Calculated properties

C on Si's site near the interface of nitrided SiO2 on the polar faces of 4H-SiC, 0.9 Å into the amorphous SiO2 from interface 2, the C face, (000-1), of 4H-SiC against nitrided SiO2, at a site bonded to 1 C + 3 O by HSE06 (remark: one site in one model; one charge is only metastable; includes a wider rearrangement of the stack; its depth differs with its charge; this method missed its lab check; includes rebonding) -> vertical +1 → 0 trap level referenced to the VBM of 4H-SiC 1.69 eV, E(q = 0, geometry of q = +1) − E(q = 0, relaxed geometry) 2.21 eV, configuration-coordinate difference ΔQ between the +1 and 0 charge states 16.2 amu^½ Å
an In vacancy near the interface of HfO2 on In-terminated InAs(001), 0.2 Å into the InAs from interface 2, the lower cation-terminated (001) face of InAs against HfO2, at a site bonded to 2 As + 3 O by HISS (remark: one site in one model; includes a wider rearrangement of the stack; the carrier is trapped on other atoms nearby; the defect moves or rebonds away from this site; not converged with the cell's size; the same calculation in HSE06 missed its lab check) -> effective correlation energy U (negative for negative-U behavior), charge state 0 -1.60 eV, effective correlation energy U (negative for negative-U behavior), charge state -1 0.89 eV
gas-phase ligand exchange Ti(CH3)2Cp2 + Si2H6 → TiH(CH3)Cp2 + CH3SiH2SiH3 by PW6B95-D3(BJ)//ωB97X-D3(BJ) (remark: not checked against measurements) -> enthalpy of reaction at 298 K -26.6 kJ mol⁻¹
wurtzite AlN (P63mc), Ge on Al's site next to Li on Al's site, charge +1, spin 1, about C1 symmetry, nucleus: Al with 4 N at 1.86 to 1.89 Å, 1.89 Å from the atom with the most spin by HSE06 (remark: the ground state is unsure; the isotropic part lacks core polarization) -> isotropic ²⁷Al HFCC -13.8 MHz, ²⁷Al anisotropic hyperfine constant b (A∥ = a + 2b) 0.53 MHz
amorphous phase of In-Ga-Zn-O with 1:1:2 cation stoichiometry, H atom (neighbours Ga at 1.66 Å (which has 4 O), In at 2.17 Å (4 O); nearest O at 2.38 and 2.51 Å) at an O vacancy with one H 2.2 Å away (charge 0; as H on metal; the missing O was bonded to 2 Ga and 1 Zn; the metals nearest to the vacant site are Ga at 1.9 Å, Zn at 2.5 Å, Ga at 2.7 Å, Zn at 3.1 Å and Zn at 3.2 Å) by LAK on r2SCAN geometries (remark: a learned potential made the glass; this form is never the stable one in HSE06) -> s-like net spin within the atom's PAW radius 0.005 electrons
clean Ir(100) surface after uptake of 3.4 Br atoms/nm², removal of one surface atom as IrBr3(g), 1.18 nm² cell by RPBE//r2SCAN+rVV10 (remark: not checked against measurements; an upper bound) -> removal energy of the most easily removed site found, with surface species providing any ligands 5.76 eV
CH3CH2OH adsorbed on Ru(0001) with a precoverage of 9.8 CO nm⁻², 1.02 nm² cell by RPBE//rev-vdW-DF2 (remark: the same calculation in rev-vdW-DF2 missed its lab check on clean surfaces) -> Ead (negative = bound) 0.18 eV, change in E_ads with respect to the pristine surface (positive = less strongly bound) 0.21 eV
sphalerite ZnSe, Cl(Se)-In(Zn) associate, charge 0, Cs symmetry by HSE06 at r2SCAN's lattice (remark: the structure may be metastable in r2SCAN) -> mean Cl–Zn distance over 2 neighbors of the defect Cl atom in a 64-site cell with one k-point 2.365 Å
the reaction SiH3Cl* → SiH3* + Cl* on Si-terminated NbSi2(10-12) precovered with 16.3 F per nm², 1.53 nm² cell by rev-vdW-DF2 (remark: this method missed its lab check on clean surfaces' barriers; the surface itself rearranges; an adsorbed state may be short-lived; it may split as it lands; the layer has a lower arrangement that the search missed; the barrier may be too high, as the path starts above the reactants' lowest state; the saddle has no imaginary mode on a rigid slab; the layer rearranges into a higher form than its reference, and a lower one may exist; may include a further rebuilding of the surface) -> forward activation barrier from the adsorbed reactant 3.41 eV
V (Im-3m), F migration by the interstitial mechanism by r2SCAN (remark: not checked against measurements; run without spin, though r2SCAN would give the crystal moments) -> migration barrier for 3D diffusion without ZPE correction 0.68 eV, Em (3D diffusion, with ZPE) 0.67 eV
wurtzite BeO, Cd(Be) by G0W0 from r2SCAN + r2SCAN relaxation energies (remark: a charge may not be stable; the host's gap may be too narrow; not converged with the cell's size; not checked against measurements) -> acceptor ionization energy (0/-1) 9.00 eV, E(-1/-2) - E_VBM 9.06 eV
amorphous phase of In-Ga-Zn-O with 1:2:1 cation stoichiometry, 13 O atoms (those within 4 Å of the defect) at an O vacancy (charge +2; the missing O was bonded to 2 Ga and 2 Zn; nearest metals Ga at 2.1 Å, Zn at 2.2 Å, Zn at 2.5 Å, Ga at 2.6 Å and Ga at 3.4 Å) by r2SCAN (remark: not checked against measurements; a learned potential made the glass; without the cell's charged background, about 0.2 eV higher per unit of positive charge) -> initial-state contribution to the mean oxygen 1s binding-energy shift from the same atoms in the absence of the defect 0.36 eV
W(NtBu)2(NMe2)2 adsorbed on bare Al(111), coverage 0.69 per nm², intact by rev-vdW-DF2 (remark: the same calculation in r2SCAN+rVV10 missed its lab check) -> energy of adsorption, negative when adsorption is favorable -1.46 eV
rock-salt TaC by r2SCAN + Boltzmann transport (remark: this method missed its lab check; the phonons aren't converged) -> resistivity due to electron-phonon scattering at 295 K 21.0 μΩ-cm, resistivity due to electron-phonon scattering at 373 K 27.2 μΩ-cm
atomic H adsorbed on Al-terminated γ-TiAl(110) precovered with 3.7 CH3CH(CH3)O per nm², 1.37 nm² cell by rev-vdW-DF2 (remark: this method missed its lab check on clean surfaces; the search may have missed a lower arrangement of the layer) -> formation energy referenced to gas-phase H2 -0.74 eV, change in E_ads with respect to the pristine surface (positive = less strongly bound) -0.17 eV
(101)-oriented α-cristobalite SiO2 with a single-silanol surface concentration of 4.9 × 10¹⁴ cm⁻², C atom (in C16H41N4Nb; bonded to 3 H and C; one of 9 alike) of reacted Nb(NtBu)(NEt2)3 (turned into C16H41N4Nb (with H2 from the slab, on O)), coverage 0.61 per nm² by HSE06 ΔSCF on r2SCAN+rVV10 geometries (remark: not checked against measurements; other products may be lower) -> core-level C 1s binding-energy shift (relative to C bonded to 3 H and C in gaseous Nb(NtBu)(NEt2)3, a mean over 9 such atoms) 0.74 eV